According to LAK on r2SCAN geometries, a Zn atom (bonded to 4 O; 3.79 Å from the defect) at interstitial H (charge -1; as a hydroxyl; nearest metals Zn at 2.0 Å, Zn at 2.3 Å, Zn at 2.5 Å, Zn at 2.5 Å and Zn at 2.8 Å) in a-In-Zn-O (cation ratio In:Zn = 1:5) (remark: such values missed their lab check; a learned potential made the glass; it may ionize in a larger cell; metals trap two of the electrons, and in HSE06 such forms are almost never as stable as charge +1) has a quadrupole coupling C_Q of ⁶⁷Zn of 24.5 MHz. At the r²SCAN level, a Zn atom (bonded to 4 O; 3.61 Å from the defect) (the higher in coupling of 2 such) at an O vacancy holding one H (charge -1; as H on metal; the missing O was bonded to 4 Zn; nearest metals Zn at 1.9 Å, Zn at 2.0 Å, Zn at 2.1 Å, Zn at 2.2 Å and Zn at 3.4 Å) in a-Ga-Zn-O (cation ratio Ga:Zn = 1:5) (remark: such values missed their lab check; a learned potential made the glass; it may ionize in a larger cell; metals trap two of the electrons, and in HSE06 such forms are almost never as stable as charge +1) shows a quadrupole coupling C_Q of ⁶⁷Zn of 25.7 MHz and a field-gradient asymmetry η of 0.85. According to r2SCAN with semicore states, a Zn atom (bonded to 4 O at 1.88 to 2.20 Å) in a-Ga-Zn-O (cation ratio Ga:Zn = 1:1) (pristine structure from quench run 8) (remark: such values missed their lab check; a learned potential made the glass) has a quadrupole coupling C_Q of ⁶⁷Zn of 31.9 MHz. At the LAK on r2SCAN geometries level, a Zn atom (bonded to 4 O; 3.28 Å from the defect) at interstitial H (charge -1; as H on metal; nearest metals Zn at 1.6 Å, Zn at 1.7 Å, In at 2.8 Å, Zn at 2.8 Å and Zn at 3.3 Å) in amorphous In-Zn oxide (In:Zn = 1:2) (remark: such values missed their lab check; a learned potential made the glass; usually not the lowest form at this charge) shows a quadrupole coupling C_Q of ⁶⁷Zn of -22.5 MHz.